Relaxed structures from a DFT study of Al on C's site in SiC (P63mc)

They can include metastable forms and reference structures, such as a clean host or a free molecule. Learned potentials proposed many of the starting structures, and made any amorphous part.

A periodic cell (AlC79Si80, charge -1), relaxed in HSE06:
160
Lattice="-6.1558 10.6622 0 7.6948 -2.6655 -10.0772 -12.3116 -5.3311 0" pbc="T T T"
Si -3.076 -5.334 -10.073
Si -0.003 -5.332 -10.071
Si -4.619 -2.67 -10.075
Si -6.159 0.002 -10.074
Si -3.079 -0.003 -10.076
Si -7.695 2.67 -10.072
Si -4.61 2.666 -10.075
Si 1.545 2.673 -10.074
C -6.205 -5.258 -8.189
C -3.022 -5.245 -8.186
C -7.695 -2.665 -8.192
C -4.62 -2.662 -8.188
C 1.499 -2.665 -8.193
C 4.511 -2.664 -8.194
C -1.531 -2.629 -8.192
C -9.192 -0.077 -8.189
C -6.148 -0.001 -8.185
C -3.079 -0.008 -8.189
C 0.006 0.011 -8.194
C 3.077 -0.001 -8.189
C -1.546 2.63 -8.193
Al -10.776 2.663 -8.204
C -7.59 2.672 -8.183
C -4.577 2.663 -8.189
C 1.544 2.669 -8.187
C -0.05 5.242 -8.192
C -6.155 5.333 -8.183
C -3.088 5.325 -8.19
Si -6.179 -3.53 -7.559
Si -3.055 -3.51 -7.562
Si -0.019 -3.55 -7.562
Si -7.682 -0.919 -7.559
Si -4.617 -0.892 -7.563
Si -1.529 -0.872 -7.565
Si 1.536 -0.888 -7.567
Si 4.619 -0.893 -7.554
Si -6.102 1.781 -7.557
Si -3.067 1.761 -7.561
Si 0.008 1.781 -7.566
Si 3.082 1.778 -7.563
Si -4.618 4.439 -7.559
Si -1.563 4.395 -7.565
Si 1.539 4.45 -7.554
Si -3.132 7.11 -7.565
Si -4.612 -5.952 -7.456
Si -8.998 1.649 -7.454
Si -7.694 4.444 -7.547
Si -0.241 6.97 -7.459
C -7.684 -6.227 -5.658
C -9.232 -3.553 -5.667
C -6.162 -3.548 -5.659
C -3.078 -3.543 -5.667
C -10.773 -0.874 -5.658
C -7.691 -0.896 -5.658
C -4.621 -0.892 -5.671
C -1.536 -0.883 -5.673
C 1.541 -0.889 -5.674
C -6.14 1.777 -5.658
C -3.075 1.772 -5.667
C 0.004 1.782 -5.673
C -4.619 4.441 -5.662
C -1.547 4.435 -5.67
C -6.163 7.108 -5.667
C -3.089 7.105 -5.67
C -12.364 1.747 -5.578
C -9.18 1.75 -5.574
C -7.7 4.44 -5.648
C -10.772 4.501 -5.576
Si -1.545 -2.662 -5.052
Si -3.084 -0.006 -5.055
Si 0.004 0.004 -5.054
Si 3.087 -0.005 -5.055
Si -10.773 2.666 -5.068
Si -1.537 2.667 -5.053
Si 1.541 2.677 -5.054
Si -4.618 7.995 -5.054
Si -6.162 -5.315 -5.005
Si -7.697 -2.666 -5.033
Si -4.62 -2.666 -5.041
Si -9.222 -0.012 -5.006
Si -6.156 -0.002 -5.04
Si -7.672 2.664 -5.005
Si -4.609 2.665 -5.037
Si -6.159 5.331 -5.039
Si -3.079 5.33 -5.043
Si -0.015 5.315 -5.009
Si -9.227 5.351 -5.007
Si -1.561 7.992 -5.008
C -9.222 -5.337 -3.174
C -10.771 -2.652 -3.174
C -6.159 -0.001 -3.151
C -3.093 -0.009 -3.178
C 0 0.001 -3.168
C -10.773 2.665 -3.154
C -1.538 2.677 -3.175
C -3.076 5.332 -3.153
C -7.707 7.991 -3.174
C -4.606 7.992 -3.176
C -7.698 -2.667 -3.144
C -4.62 -2.667 -3.15
C -12.314 -0.013 -3.126
C -9.233 -0.009 -3.125
C -13.862 2.671 -3.126
C -7.68 2.674 -3.125
C -4.612 2.667 -3.149
C -12.32 5.337 -3.125
C -9.223 5.337 -3.127
C -6.151 5.334 -3.15
Si -10.744 -4.426 -2.572
Si -1.569 0.903 -2.574
Si -6.157 8.855 -2.572
Si -7.698 -4.442 -2.507
Si -12.31 -1.786 -2.515
Si -9.235 -1.78 -2.507
Si -6.159 -1.778 -2.517
Si -3.079 -1.778 -2.527
Si -13.852 0.888 -2.511
Si -10.774 0.889 -2.515
Si -7.694 0.89 -2.513
Si -4.62 0.888 -2.522
Si -15.397 3.56 -2.515
Si -12.311 3.553 -2.514
Si -9.234 3.553 -2.517
Si -6.146 3.561 -2.507
Si -3.074 3.556 -2.521
Si -10.771 6.22 -2.512
Si -7.689 6.222 -2.511
Si -4.612 6.222 -2.522
C -10.72 -4.412 -0.714
C -1.593 0.916 -0.718
C -6.157 8.827 -0.716
C -12.311 -1.785 -0.621
C -9.232 -1.773 -0.618
C -6.158 -1.777 -0.623
C -13.852 0.889 -0.619
C -10.776 0.888 -0.621
C -7.696 0.893 -0.624
C -4.625 0.888 -0.629
C -9.236 3.55 -0.624
C -15.394 3.559 -0.62
C -12.311 3.554 -0.619
C -6.149 3.56 -0.618
C -3.077 3.558 -0.629
C -13.846 6.22 -0.617
C -10.768 6.221 -0.621
C -7.693 6.216 -0.622
C -4.611 6.22 -0.63
C -9.234 8.885 -0.63
Si 0 0.001 -0.3
Si -9.233 0.006 0
Si -6.163 0.001 -0.001
Si -3.081 0.001 -0.006
Si -7.691 2.67 -0.003
Si -4.612 2.665 0
Si -1.54 2.66 -0.001
Si -9.232 5.325 -0.001
Si -3.079 5.331 0.001
Si -10.773 7.997 0.001
Si -7.694 7.997 -0.003
Si -4.62 8 0

A periodic cell (AlC79Si80, net moment 1 μB), relaxed in HSE06:
160
Lattice="-6.1558 10.6622 0 7.6948 -2.6655 -10.0772 -12.3116 -5.3311 0" pbc="T T T"
Si 1.529 -2.639 -10.074
Si 0.018 -0.012 -10.074
Si 1.606 2.662 -10.071
Si 0.015 5.33 -10.073
Si 3.074 5.325 -10.075
Si -4.897 2.548 -9.946
Si -1.261 2.582 -9.934
Si -3.05 5.633 -9.933
C -6.156 -5.328 -8.197
C -3.075 -5.332 -8.199
C -7.694 -2.67 -8.192
C -4.613 -2.657 -8.198
C -1.534 -2.66 -8.195
C 1.54 -2.665 -8.183
C 4.615 -2.665 -8.19
C -9.239 -0.004 -8.184
C -6.174 -0.006 -8.19
C -3.075 0.012 -8.196
C 0.006 -0.001 -8.181
C 3.074 -0.001 -8.193
C -10.783 2.663 -8.192
C -7.715 2.654 -8.189
C 1.553 2.66 -8.176
C -6.152 5.33 -8.196
C 0 5.33 -8.183
C -4.676 2.636 -8.085
C -1.486 2.645 -8.083
C -3.074 5.363 -8.104
Si -4.617 -6.221 -7.572
Si -3.073 -3.55 -7.576
Si -0.002 -3.555 -7.558
Si -6.153 -3.549 -7.572
Si -7.701 -0.897 -7.554
Si -4.621 -0.872 -7.578
Si -1.539 -0.885 -7.559
Si 1.539 -0.89 -7.551
Si 4.611 -0.887 -7.573
Si -9.248 1.774 -7.552
Si 3.088 1.773 -7.55
Si -7.691 4.432 -7.576
Si -0.003 7.11 -7.552
Si -6.197 1.755 -7.506
Si -3.08 1.777 -7.543
Si 0.036 1.759 -7.498
Si -4.63 4.437 -7.54
Si -1.523 4.443 -7.528
Si 1.541 4.437 -7.548
Si -3.079 7.14 -7.506
C -7.717 -6.23 -5.697
C -9.229 -3.558 -5.656
C -3.073 -3.55 -5.69
C -6.156 -3.55 -5.686
C -10.773 -0.891 -5.654
C -7.699 -0.894 -5.658
C -4.619 -0.859 -5.7
C -1.541 -0.886 -5.663
C 1.533 -0.893 -5.659
C -12.316 1.78 -5.658
C -9.243 1.776 -5.657
C -3.075 1.783 -5.652
C -10.773 4.441 -5.685
C -7.674 4.428 -5.698
C -4.614 4.442 -5.652
C -6.157 7.106 -5.664
C -6.18 1.765 -5.628
C 0.021 1.766 -5.62
C -1.533 4.447 -5.643
C -3.083 7.119 -5.632
Si -6.183 -5.343 -5.098
Si -4.614 -2.632 -5.107
Si -9.206 5.319 -5.101
Si -10.761 -2.667 -5.02
Si -7.69 -2.67 -5.038
Si -1.543 -2.667 -5.044
Si -12.308 0.004 -5.028
Si -9.235 0 -5.034
Si -6.161 -0.005 -5.034
Si -3.08 0.007 -5.045
Si -0.001 -0.008 -5.024
Si 3.072 -0.006 -5.042
Si -13.854 2.671 -5.032
Si -10.777 2.673 -5.037
Si -7.704 2.665 -5.032
Si -4.624 2.661 -5.035
Si -1.531 2.665 -5.03
Si -6.154 5.327 -5.043
Si -3.077 5.331 -5.029
Si -4.626 7.998 -5.026
C -4.614 -2.602 -3.253
C -9.247 -5.337 -3.156
C -3.078 0.007 -3.155
C -12.367 5.306 -3.246
C -9.181 5.31 -3.247
C -6.148 5.328 -3.155
C -10.766 -2.664 -3.137
C -7.689 -2.669 -3.144
C -12.306 0.007 -3.144
C -9.232 0.004 -3.146
C -6.156 -0.001 -3.147
C -0.007 -0.007 -3.141
C -13.858 2.665 -3.148
C -10.774 2.679 -3.143
C -7.696 2.67 -3.146
C -4.616 2.665 -3.148
C -1.534 2.67 -3.144
C -3.075 5.329 -3.147
C -7.7 7.994 -3.148
C -4.627 7.993 -3.143
Si -10.775 6.228 -2.852
Si -7.707 -4.454 -2.528
Si -10.782 -4.446 -2.517
Si -12.306 -1.771 -2.516
Si -9.228 -1.774 -2.513
Si -6.144 -1.778 -2.535
Si -3.084 -1.771 -2.539
Si -13.851 0.887 -2.518
Si -10.769 0.9 -2.515
Si -7.692 0.893 -2.521
Si -4.617 0.889 -2.523
Si -1.541 0.894 -2.52
Si -15.399 3.551 -2.519
Si -12.325 3.563 -2.525
Si -9.228 3.571 -2.527
Si -6.154 3.555 -2.52
Si -3.077 3.553 -2.518
Si -7.687 6.212 -2.528
Si -4.612 6.216 -2.517
Si -6.163 8.881 -2.511
Al -10.791 6.182 -0.651
C -10.818 -4.44 -0.625
C -12.305 -1.765 -0.625
C -9.232 -1.77 -0.622
C -6.169 -1.75 -0.629
C -13.853 0.865 -0.626
C -10.766 0.904 -0.624
C -7.692 0.891 -0.626
C -4.618 0.89 -0.625
C -1.537 0.912 -0.627
C -15.407 3.548 -0.627
C -12.362 3.497 -0.625
C -9.204 3.535 -0.624
C -3.077 3.548 -0.625
C -6.145 3.553 -0.624
C -13.974 6.218 -0.63
C -7.576 6.226 -0.627
C -4.577 6.217 -0.623
C -9.192 8.941 -0.633
C -6.156 8.888 -0.619
Si -13.842 -2.651 -0.006
Si -10.775 -2.663 -0.007
Si -7.703 -2.674 -0.003
Si -15.376 -0.012 -0.002
Si -12.303 0.009 -0.007
Si -9.233 0.007 -0.004
Si -3.059 0.044 -0.001
Si -0.02 0.002 -0.001
Si -13.884 2.631 -0.003
Si -10.775 2.687 -0.003
Si -4.614 2.666 -0.002
Si -15.461 5.323 -0.002

A periodic cell (AlC79Si80, charge +1, net moment 2 μB), relaxed in HSE06:
160
Lattice="-6.1558 10.6622 0 7.6948 -2.6655 -10.0772 -12.3116 -5.3311 0" pbc="T T T"
Si -0.004 -5.327 -10.074
Si 1.53 -2.631 -10.072
Si 4.633 -2.622 -10.076
Si -3.075 -0.004 -10.074
Si 0.026 -0.024 -10.071
Si 1.587 2.659 -10.069
Si 0.005 5.334 -10.066
Si 3.071 5.327 -10.074
Si -4.907 2.499 -9.913
Si -1.258 2.511 -9.907
Si -3.072 5.651 -9.91
C -6.156 -5.328 -8.199
C -3.074 -5.333 -8.2
C -7.696 -2.667 -8.194
C -4.614 -2.659 -8.199
C -1.534 -2.662 -8.195
C 1.54 -2.661 -8.181
C 4.615 -2.663 -8.189
C -9.238 -0.003 -8.185
C -6.168 -0.002 -8.192
C -3.073 0.006 -8.194
C 0.004 0 -8.18
C 3.073 0.002 -8.193
C -10.779 2.662 -8.194
C -7.704 2.656 -8.192
C 1.546 2.662 -8.178
C -6.149 5.332 -8.194
C -0.002 5.33 -8.181
C -4.655 2.644 -8.094
C -1.499 2.646 -8.087
C -3.076 5.373 -8.089
Si -4.617 -6.222 -7.576
Si -6.155 -3.55 -7.575
Si -3.074 -3.552 -7.577
Si -0.001 -3.551 -7.555
Si -7.702 -0.897 -7.554
Si -4.62 -0.879 -7.576
Si -1.537 -0.89 -7.554
Si 4.611 -0.885 -7.574
Si -9.246 1.774 -7.554
Si 3.087 1.775 -7.551
Si -7.69 4.435 -7.576
Si -0.001 7.113 -7.552
Si 1.541 -0.887 -7.548
Si -6.197 1.754 -7.502
Si -3.076 1.763 -7.528
Si 0.039 1.757 -7.492
Si 1.541 4.441 -7.547
Si -4.629 4.45 -7.529
Si -1.524 4.452 -7.521
Si -3.078 7.15 -7.497
C -7.718 -6.23 -5.698
C -9.23 -3.556 -5.658
C -6.157 -3.55 -5.688
C -3.074 -3.551 -5.69
C -10.773 -0.89 -5.655
C -7.697 -0.892 -5.66
C -4.618 -0.86 -5.699
C -1.54 -0.887 -5.66
C 1.533 -0.89 -5.657
C -12.315 1.779 -5.659
C -9.239 1.777 -5.66
C -10.773 4.439 -5.689
C -7.672 4.428 -5.699
C -6.157 7.107 -5.661
C -6.172 1.768 -5.631
C -3.075 1.781 -5.647
C 0.017 1.768 -5.621
C -4.615 4.442 -5.648
C -1.535 4.446 -5.641
C -3.082 7.123 -5.626
Si -6.183 -5.345 -5.111
Si -4.615 -2.632 -5.111
Si -9.206 5.316 -5.111
Si -10.761 -2.665 -5.021
Si -7.69 -2.669 -5.042
Si -1.543 -2.668 -5.044
Si -12.307 0.004 -5.029
Si -9.234 0 -5.036
Si -6.159 -0.006 -5.035
Si -3.079 0.003 -5.04
Si -0.001 -0.008 -5.022
Si 3.073 -0.004 -5.044
Si -13.852 2.672 -5.033
Si -10.775 2.671 -5.043
Si -7.702 2.666 -5.035
Si -4.621 2.663 -5.029
Si -1.532 2.666 -5.024
Si -6.155 5.329 -5.041
Si -3.077 5.334 -5.026
Si -4.626 8.001 -5.024
C -4.616 -2.605 -3.254
C -12.366 5.301 -3.254
C -9.182 5.303 -3.253
C -9.242 -5.336 -3.154
C -3.079 0.005 -3.152
C -6.153 5.329 -3.152
C -10.766 -2.664 -3.139
C -7.688 -2.67 -3.145
C -12.307 0.005 -3.144
C -9.231 0.001 -3.147
C -6.154 0.001 -3.149
C -0.006 -0.007 -3.14
C -13.856 2.665 -3.147
C -10.773 2.674 -3.145
C -7.694 2.667 -3.149
C -4.616 2.666 -3.145
C -1.535 2.669 -3.142
C -3.078 5.33 -3.144
C -7.702 7.993 -3.146
C -4.627 7.995 -3.141
Si -10.775 6.22 -2.881
Si -7.698 -4.454 -2.542
Si -10.778 -4.445 -2.521
Si -12.307 -1.773 -2.517
Si -9.228 -1.777 -2.516
Si -6.145 -1.775 -2.539
Si -3.087 -1.772 -2.54
Si -13.851 0.886 -2.521
Si -10.769 0.893 -2.519
Si -7.692 0.89 -2.525
Si -4.617 0.89 -2.522
Si -1.54 0.892 -2.52
Si -15.398 3.551 -2.523
Si -12.321 3.56 -2.539
Si -9.227 3.563 -2.539
Si -6.154 3.554 -2.522
Si -3.077 3.554 -2.517
Si -7.695 6.21 -2.539
Si -4.616 6.218 -2.519
Si -6.164 8.881 -2.511
Al -10.777 6.216 -0.68
C -10.796 -4.442 -0.628
C -12.306 -1.77 -0.626
C -9.23 -1.776 -0.624
C -6.175 -1.741 -0.629
C -13.854 0.87 -0.628
C -10.768 0.893 -0.625
C -7.696 0.889 -0.628
C -4.617 0.893 -0.624
C -1.533 0.907 -0.627
C -15.401 3.549 -0.628
C -12.339 3.51 -0.629
C -9.211 3.52 -0.629
C -6.151 3.554 -0.624
C -3.078 3.551 -0.625
C -13.905 6.218 -0.631
C -7.643 6.221 -0.626
C -4.598 6.219 -0.624
C -9.207 8.928 -0.63
C -6.161 8.883 -0.619
Si -13.844 -2.654 -0.005
Si -10.774 -2.664 -0.007
Si -12.306 0.001 -0.006
Si -9.233 0.001 -0.003
Si -0.012 -0.001 -0.001
Si -13.887 2.626 -0.001
Si -4.612 2.669 -0.001
Si -15.443 5.319 -0.001
Si -3.074 5.321 -0.001

A periodic cell (AlC79Si80, charge +3, net moment 2 μB), relaxed in HSE06:
160
Lattice="-6.1558 10.6622 0 7.6948 -2.6655 -10.0772 -12.3116 -5.3311 0" pbc="T T T"
Si -0.011 -5.34 -10.068
Si 4.619 -2.651 -10.068
Si 1.543 -2.649 -10.068
Si 0.007 0.005 -10.075
Si -4.63 2.66 -10.068
Si -1.522 2.661 -10.067
Si 0.018 5.324 -10.065
C -6.165 -5.361 -8.199
C -3.071 -5.36 -8.2
C -7.727 -2.658 -8.2
C -1.509 -2.658 -8.201
C 1.547 -2.664 -8.189
C 4.618 -2.672 -8.188
C -9.237 0 -8.189
C -6.177 0.019 -8.2
C -3.056 0.023 -8.2
C 0.003 0.003 -8.189
C 3.075 -0.001 -8.188
C -10.772 2.663 -8.19
C -7.698 2.663 -8.192
C -4.617 2.667 -8.187
C -1.534 2.672 -8.188
C 1.532 2.668 -8.189
C -6.153 5.33 -8.188
C -3.076 5.33 -8.209
C 0.004 5.333 -8.186
C -4.617 -2.665 -8.061
Si -4.618 -6.239 -7.558
Si -6.286 -3.628 -7.627
Si -2.952 -3.626 -7.627
Si 0.029 -3.56 -7.557
Si -7.712 -0.881 -7.558
Si -1.522 -0.878 -7.559
Si 1.539 -0.888 -7.554
Si 4.595 -0.909 -7.554
Si -4.616 -0.743 -7.627
Si -9.236 1.775 -7.556
Si -6.163 1.8 -7.557
Si -3.068 1.806 -7.556
Si 0 1.78 -7.554
Si 3.047 1.77 -7.556
Si -7.678 4.425 -7.557
Si -4.609 4.446 -7.559
Si -1.536 4.449 -7.559
Si 1.536 4.442 -7.553
Si -3.074 7.102 -7.561
Si 0.001 7.105 -7.554
Si -4.619 -2.667 -6.125
C -7.697 -6.222 -5.663
C -9.237 -3.555 -5.663
C -6.161 -3.557 -5.658
C -3.075 -3.555 -5.658
C -10.775 -0.888 -5.659
C -7.7 -0.886 -5.664
C -4.616 -0.885 -5.658
C -1.534 -0.886 -5.667
C 1.541 -0.889 -5.663
C -12.312 1.776 -5.661
C -9.233 1.777 -5.661
C -6.153 1.778 -5.667
C -3.077 1.779 -5.665
C -0.001 1.778 -5.662
C -10.773 4.437 -5.664
C -7.692 4.444 -5.667
C -4.615 4.444 -5.666
C -1.541 4.445 -5.665
C -6.154 7.107 -5.668
C -3.078 7.104 -5.669
Si -6.156 -5.368 -5.04
Si -7.727 -2.648 -5.04
Si -1.506 -2.646 -5.041
Si -9.248 0.006 -5.035
Si -6.187 0.016 -5.041
Si -3.045 0.018 -5.041
Si 0.013 0.007 -5.039
Si 3.075 -0.002 -5.037
Si -10.775 2.651 -5.036
Si -7.696 2.665 -5.04
Si -4.615 2.671 -5.038
Si -1.534 2.674 -5.039
Si 1.53 2.669 -5.036
Si -9.235 5.297 -5.041
Si -6.149 5.33 -5.039
Si -3.076 5.331 -5.038
Si -0.003 5.331 -5.038
Si -4.608 7.997 -5.042
Si -1.542 7.985 -5.039
Al -4.609 -2.662 -3.792
C -9.236 -5.334 -3.151
C -7.75 -2.675 -3.155
C -6.171 0.046 -3.157
C 0.004 0.001 -3.151
C -3.056 0.052 -3.157
C -7.689 2.669 -3.156
C -4.617 2.669 -3.152
C -12.346 5.288 -3.155
C -9.201 5.295 -3.157
C -6.15 5.33 -3.153
C -7.638 7.989 -3.157
C -4.598 7.993 -3.155
C -10.794 -2.665 -3.145
C -12.313 0.003 -3.143
C -9.24 0.003 -3.142
C -13.858 2.646 -3.147
C -10.772 2.661 -3.143
C -1.535 2.685 -3.147
C -3.079 5.328 -3.146
Si -7.713 -4.454 -2.509
Si -10.772 -4.443 -2.521
Si -12.318 -1.765 -2.515
Si -9.278 -1.772 -2.515
Si -6.35 -1.668 -2.46
Si -2.875 -1.661 -2.458
Si -13.855 0.877 -2.517
Si -10.782 0.885 -2.515
Si -7.716 0.917 -2.515
Si -4.615 0.909 -2.509
Si -1.509 0.924 -2.517
Si -12.329 3.512 -2.516
Si -9.219 3.523 -2.515
Si -15.385 3.55 -2.522
Si -6.151 3.558 -2.518
Si -3.081 3.557 -2.521
Si -10.774 5.996 -2.461
Si -7.674 6.211 -2.509
Si -4.613 6.22 -2.522
Si -6.107 8.891 -2.515
C -10.774 -4.447 -0.628
C -12.313 -1.772 -0.599
C -9.237 -1.778 -0.624
C -6.166 -1.771 -0.617
C -13.85 0.885 -0.6
C -10.776 0.887 -0.599
C -7.692 0.894 -0.627
C -4.615 0.889 -0.623
C -1.535 0.888 -0.628
C -15.393 3.554 -0.628
C -12.314 3.551 -0.624
C -9.228 3.554 -0.627
C -6.155 3.556 -0.625
C -3.081 3.553 -0.625
C -13.852 6.218 -0.622
C -10.772 6.207 -0.618
C -7.693 6.221 -0.623
C -4.621 6.223 -0.628
C -9.22 8.891 -0.617
C -6.151 8.885 -0.625
Si -10.77 -2.679 -0.017
Si -12.314 0 -0.014
Si -9.221 0 -0.016
Si -13.861 2.674 -0.017
Si -10.766 2.677 -0.016
Si -4.62 2.669 0
Si -1.549 2.658 -0.016
Si -15.394 5.327 -0.003
Si -6.154 5.33 0
Si -3.095 5.329 -0.019
Si -10.77 7.997 -0.02
Si -4.616 7.995 -0.001
Si -6.153 10.659 0

A periodic cell (AlC79Si80, charge +4, net moment 1 μB), relaxed in HSE06:
160
Lattice="-6.1558 10.6622 0 7.6948 -2.6655 -10.0772 -12.3116 -5.3311 0" pbc="T T T"
Si 4.626 -2.653 -10.05
Si 1.533 -2.648 -10.052
Si -9.229 -0.005 -10.076
Si 3.077 0.01 -10.065
Si -4.638 2.669 -10.072
Si -1.516 2.668 -10.07
Si 1.548 2.663 -10.074
Si -3.078 5.336 -10.067
Si 1.541 7.989 -10.076
Si -0.036 -5.347 -10.038
Si 0.039 5.315 -10.035
C -6.167 -5.36 -8.209
C -3.073 -5.359 -8.208
C -7.727 -2.661 -8.21
C -1.506 -2.661 -8.212
C 1.547 -2.663 -8.181
C 4.619 -2.67 -8.179
C -9.239 0 -8.188
C -6.166 0.008 -8.182
C -3.066 0.01 -8.184
C 0.004 0.002 -8.195
C 3.076 -0.002 -8.184
C -10.775 2.663 -8.19
C -7.7 2.661 -8.19
C -4.616 2.672 -8.191
C -1.539 2.673 -8.192
C 1.531 2.666 -8.189
C -6.161 5.326 -8.17
C -3.077 5.331 -8.193
C 0.008 5.329 -8.169
C -4.617 -2.679 -8.052
Si -4.62 -6.232 -7.566
Si -6.268 -3.616 -7.627
Si -2.969 -3.615 -7.628
Si 0.024 -3.558 -7.554
Si -7.718 -0.89 -7.573
Si -1.516 -0.889 -7.576
Si 1.541 -0.887 -7.553
Si 4.603 -0.903 -7.551
Si -4.617 -0.818 -7.632
Si -9.239 1.774 -7.558
Si -6.162 1.798 -7.571
Si -3.072 1.802 -7.571
Si -0.001 1.779 -7.56
Si 3.051 1.771 -7.558
Si -7.691 4.426 -7.553
Si -4.613 4.447 -7.552
Si -1.535 4.448 -7.551
Si -3.072 7.106 -7.551
Si 1.54 4.438 -7.547
Si 0.004 7.107 -7.548
Si -4.618 -2.754 -5.9
C -7.695 -6.221 -5.658
C -9.246 -3.555 -5.664
C -6.211 -3.578 -5.71
C -3.024 -3.578 -5.711
C -10.78 -0.891 -5.656
C -7.718 -0.891 -5.673
C -1.518 -0.895 -5.678
C 1.545 -0.891 -5.663
C -12.31 1.779 -5.657
C -9.237 1.779 -5.662
C -6.158 1.798 -5.672
C -3.077 1.796 -5.673
C -0.006 1.775 -5.667
C -10.774 4.447 -5.668
C -7.696 4.446 -5.66
C -4.613 4.444 -5.66
C -1.539 4.446 -5.661
C -6.144 7.107 -5.665
C -3.071 7.105 -5.662
C -4.618 -0.886 -5.638
Si -6.159 -5.348 -5.056
Si -7.73 -2.662 -5.05
Si -1.505 -2.664 -5.05
Si -6.252 0.057 -5.101
Si -2.984 0.054 -5.102
Si -9.236 5.316 -5.056
Si -9.263 0.008 -5.039
Si 0.024 0.004 -5.044
Si 3.077 -0.003 -5.039
Si -10.777 2.663 -5.041
Si -7.711 2.678 -5.043
Si -4.616 2.679 -5.04
Si -1.526 2.681 -5.04
Si 1.525 2.667 -5.039
Si -6.15 5.331 -5.04
Si -3.072 5.335 -5.034
Si -0.003 5.335 -5.036
Si -4.6 7.996 -5.04
Si -1.536 7.992 -5.037
Al -4.618 -1.408 -3.719
C -9.243 -5.34 -3.15
C -7.801 -2.691 -3.162
C -6.141 -0.013 -3.169
C -3.101 -0.026 -3.17
C -0.003 -0.01 -3.156
C -7.692 2.674 -3.155
C -4.617 2.669 -3.154
C -1.552 2.661 -3.15
C -6.143 5.322 -3.153
C -12.318 5.373 -3.164
C -9.225 5.368 -3.165
C -7.59 7.966 -3.163
C -4.581 7.989 -3.154
C -10.814 -2.67 -3.148
C -12.314 0.002 -3.143
C -9.241 0.002 -3.146
C -13.839 2.672 -3.144
C -10.771 2.677 -3.145
C -3.069 5.333 -3.144
Si -7.734 -4.454 -2.506
Si -10.779 -4.445 -2.52
Si -12.33 -1.771 -2.513
Si -9.31 -1.775 -2.515
Si -13.844 0.89 -2.511
Si -10.786 0.893 -2.512
Si -7.726 0.91 -2.514
Si -1.51 0.9 -2.514
Si -4.616 0.954 -2.465
Si -15.377 3.55 -2.516
Si -12.311 3.545 -2.513
Si -9.234 3.545 -2.512
Si -6.152 3.561 -2.513
Si -3.076 3.563 -2.516
Si -10.771 6.058 -2.456
Si -7.654 6.205 -2.505
Si -4.605 6.218 -2.519
Si -6.081 8.882 -2.513
Si -6.453 -1.767 -2.379
Si -2.783 -1.779 -2.378
C -10.779 -4.45 -0.631
C -12.318 -1.776 -0.604
C -9.244 -1.779 -0.625
C -6.183 -1.777 -0.572
C -13.845 0.887 -0.6
C -10.777 0.89 -0.601
C -7.687 0.892 -0.636
C -4.615 0.884 -0.608
C -1.543 0.879 -0.636
C -15.388 3.552 -0.621
C -12.31 3.563 -0.622
C -9.231 3.562 -0.625
C -6.152 3.554 -0.625
C -3.082 3.551 -0.627
C -13.86 6.222 -0.62
C -10.772 6.232 -0.632
C -7.686 6.221 -0.621
C -4.619 6.222 -0.63
C -9.207 8.882 -0.572
C -6.147 8.882 -0.623
Si -10.779 -2.683 -0.014
Si -12.314 -0.005 0
Si -9.225 -0.001 -0.018
Si -13.855 2.672 -0.011
Si -10.77 2.676 -0.009
Si -7.686 2.673 -0.002
Si -1.551 2.656 -0.016
Si -15.401 5.325 -0.001
Si -3.093 5.331 -0.019
